DFT results

crystal; symmetry; functional; remark; mixing energy relative to Al₄NP₂As and In₄NP₂As in the Pm structure [meV atom⁻¹]
AlIn₃NP₂As; Pm, No. 6; TPSS; doubtful: it includes the strain energy of another functional's geometry; 62.80